Computed values

Task: estimate the DFT-r2SCAN result for an O atom (bonded to 4 In; 3.98 Å from the defect) at interstitial H (charge +1; as a hydroxyl; nearest metals In at 2.7 Å, In at 2.8 Å, In at 3.1 Å, In at 3.2 Å and In at 3.2 Å) in amorphous form of In2O3 (remark: such values missed their lab check; a learned potential made the glass; includes a lasting rearrangement of the glass).
Answer: ¹⁷O quadrupole coupling C_Q (eQV_zz/h) -2.11 MHz and electric-field-gradient (EFG) asymmetry η 0.77

Q: What does HSE06 on r²SCAN geometries give for an O atom (bonded to 3 Ga at 1.85 to 1.95 Å) in In-Ga-O in the amorphous phase (In:Ga at. ratio 1:2) (defect-free, melt-quenched sample 2) (remark: such values missed their lab check; a learned potential made the glass)?
A: The ¹⁷O quadrupole coupling C_Q (eQV_zz/h) is 4.34 MHz.

Q: What does DFT-r2SCAN give for an O atom (bonded to 3 In and 1 Zn; 2.61 Å from the defect) at an O vacancy holding two H (charge 0; as two H on metals; the missing O was bonded to 2 In, 1 Ga and 1 Zn; nearest metals Ga at 2.1 Å, In at 2.2 Å, Zn at 2.3 Å, In at 2.5 Å and Zn at 3.2 Å) in amorphous form of InGaZnO4 (remark: such values missed their lab check; a learned potential made the glass; the sign means little, as η is near 1)?
A: The ¹⁷O quadrupole coupling C_Q (eQV_zz/h) is 1.28 MHz and the electric-field-gradient (EFG) asymmetry η is 0.92.

Task: estimate the HSE06 on r²SCAN geometries result for an O atom (bonded to 4 In; 3.72 Å from the defect) at interstitial H (charge -1; as H on metal; nearest metals In at 1.9 Å, In at 2.0 Å, Ga at 2.8 Å, Ga at 3.0 Å and In at 3.1 Å) in amorphous multicomponent oxide with In, Ga and Zn cations in a mole ratio of 10:1:1 (remark: such values missed their lab check; a learned potential made the glass; usually not the lowest form at this charge).
Answer: ¹⁷O quadrupole coupling C_Q (eQV_zz/h) -3.19 MHz

Q: What does HSE06 on r²SCAN geometries give for an O atom (bonded to 1 In, 1 Ga and 2 Zn; 3.43 Å from the defect) at interstitial H (charge -1; as a hydroxyl; nearest metals Zn at 2.4 Å, Zn at 2.4 Å, Zn at 2.6 Å, Zn at 2.7 Å and In at 2.7 Å) in amorphous In-Ga-Zn oxide (In:Ga:Zn = 1:3:6) (remark: such values missed their lab check; a learned potential made the glass; it may ionize in a larger cell; metals trap two of the electrons, and in HSE06 such forms are almost never as stable as charge +1)?
A: The ¹⁷O quadrupole coupling C_Q (eQV_zz/h) is -2.14 MHz.

Task: estimate the DFT-r2SCAN result for an O atom (bonded to 3 In and 1 Zn at 1.94 to 2.33 Å) in amorphous multicomponent oxide with In, Ga and Zn cations in a mole ratio of 3:1:2 (defect-free, melt-quenched sample 1) (remark: such values missed their lab check; a learned potential made the glass).
Answer: ¹⁷O quadrupole coupling C_Q (eQV_zz/h) 1.72 MHz and electric-field-gradient (EFG) asymmetry η 0.72

Q: What does HSE06 on r²SCAN geometries give for an O atom (bonded to 4 Zn; 3.40 Å from the defect) at an O vacancy (charge +2; the missing O was bonded to 1 In, 1 Ga and 2 Zn; nearest metals Zn at 1.7 Å, Zn at 2.1 Å, Ga at 2.3 Å, In at 2.7 Å and Zn at 3.1 Å) in amorphous multicomponent oxide with In, Ga and Zn cations in a mole ratio of 1:1:4 (remark: such values missed their lab check; a learned potential made the glass)?
A: The ¹⁷O quadrupole coupling C_Q (eQV_zz/h) is -2.55 MHz.

Q: What does HSE06 on r²SCAN geometries give for an O atom (bonded to 1 In, 1 Ga and 2 Zn; 3.23 Å from the defect) at an O vacancy (charge 0; the missing O was bonded to 1 In, 1 Ga and 2 Zn; nearest metals In at 1.5 Å, Zn at 2.2 Å, Zn at 2.3 Å, Ga at 2.7 Å and Zn at 3.5 Å) in amorphous multicomponent oxide with In, Ga and Zn cations in a mole ratio of 1:1:2 (remark: such values missed their lab check; a learned potential made the glass)?
A: The ¹⁷O quadrupole coupling C_Q (eQV_zz/h) is 3.08 MHz.

Q: What does DFT-r2SCAN give for an O atom (bonded to 4 Zn; 3.57 Å from the defect) (the lower in coupling of 2 such) at an O vacancy holding one H (charge -1; as H on metal; the missing O was bonded to 4 Zn; nearest metals Zn at 1.4 Å, Zn at 1.6 Å, Zn at 1.8 Å, Zn at 2.2 Å and Zn at 3.6 Å) in amorphous Ga-Zn oxide (Ga:Zn = 1:5) (remark: such values missed their lab check; a learned potential made the glass; metals trap two of the electrons, and in HSE06 such forms are almost never as stable as charge +1)?
A: The ¹⁷O quadrupole coupling C_Q (eQV_zz/h) is -3.01 MHz and the electric-field-gradient (EFG) asymmetry η is 0.56.

Task: estimate the DFT-r2SCAN result for an O atom (bonded to 2 In and 2 Zn; 3.95 Å from the defect) at an O vacancy holding two H (charge +2; as one H on metal and a hydroxyl; the missing O was bonded to 2 In and 1 Zn; nearest metals Zn at 1.9 Å, In at 2.0 Å, In at 2.3 Å, In at 3.2 Å and In at 3.4 Å) in amorphous In-Zn oxide (In:Zn = 1:1) (remark: such values missed their lab check; a learned potential made the glass).
Answer: ¹⁷O quadrupole coupling C_Q (eQV_zz/h) 2.62 MHz and electric-field-gradient (EFG) asymmetry η 0.18

Q: What does DFT-r2SCAN give for an O atom (bonded to 2 In and 1 Ga; 3.59 Å from the defect) at interstitial H (charge -1; as a hydroxyl; nearest metals Ga at 2.7 Å, In at 2.7 Å, In at 2.8 Å, In at 2.9 Å and In at 3.1 Å) in amorphous multicomponent oxide with In, Ga and Zn cations in a mole ratio of 2:2:1 (remark: such values missed their lab check; a learned potential made the glass; metals trap two of the electrons, and in HSE06 such forms are almost never as stable as charge +1)?
A: The ¹⁷O quadrupole coupling C_Q (eQV_zz/h) is 4.31 MHz and the electric-field-gradient (EFG) asymmetry η is 0.50.

Q: What does LAK on r²SCAN geometries give for an O atom (bonded to 4 Zn; 3.04 Å from the defect) at an O vacancy holding one H (charge +1; as H on metal; the missing O was bonded to 2 Ga and 2 Zn; nearest metals Zn at 1.8 Å, Zn at 2.0 Å, Ga at 2.5 Å, Zn at 3.0 Å and Ga at 3.0 Å) in Ga-Zn-O in the amorphous phase (Ga:Zn at. ratio 1:1) (remark: such values missed their lab check; a learned potential made the glass)?
A: The ¹⁷O quadrupole coupling C_Q (eQV_zz/h) is -0.64 MHz.

Q: What does LAK on r²SCAN geometries give for an O atom (bonded to 2 In and 1 Zn; 3.39 Å from the defect) (the higher in coupling of 2 such) at an O vacancy (charge +2; the missing O was bonded to 4 In; nearest metals In at 2.1 Å, In at 2.2 Å, In at 2.6 Å, In at 2.9 Å and In at 3.5 Å) in amorphous multicomponent oxide with In, Ga and Zn cations in a mole ratio of 2:1:1 (remark: such values missed their lab check; a learned potential made the glass)?
A: The ¹⁷O quadrupole coupling C_Q (eQV_zz/h) is 5.18 MHz.

Q: What does r²SCAN with semicore states give for an O atom (bonded to 4 In at 2.11 to 2.36 Å) in amorphous In-Ga-Zn oxide (In:Ga:Zn = 3:1:1) (defect-free, quenched sample 1) (remark: such values missed their lab check; a learned potential made the glass)?
A: The ¹⁷O quadrupole coupling C_Q (eQV_zz/h) is 2.90 MHz.

Task: estimate the LAK on r²SCAN geometries result for an O atom (bonded to 4 In; 2.54 Å from the defect) at an O vacancy holding one H (charge +1; as H on metal; the missing O was bonded to 3 In and 1 Zn; nearest metals Zn at 1.8 Å, In at 2.2 Å, In at 2.3 Å, In at 2.5 Å and In at 3.6 Å) in amorphous multicomponent oxide with In, Ga and Zn cations in a mole ratio of 5:1:3 (remark: such values missed their lab check; a learned potential made the glass).
Answer: ¹⁷O quadrupole coupling C_Q (eQV_zz/h) 2.47 MHz

Task: estimate the DFT-r2SCAN result for an O atom (bonded to 5 In; 3.21 Å from the defect) at an O vacancy (charge 0; the missing O was bonded to 4 In; nearest metals In at 1.9 Å, In at 2.1 Å, In at 2.2 Å, In at 2.6 Å and In at 3.6 Å) in In-Ga-O in the amorphous phase (In:Ga at. ratio 2:1) (remark: such values missed their lab check; a learned potential made the glass; it may ionize in a larger cell).
Answer: ¹⁷O quadrupole coupling C_Q (eQV_zz/h) -2.05 MHz and electric-field-gradient (EFG) asymmetry η 0.62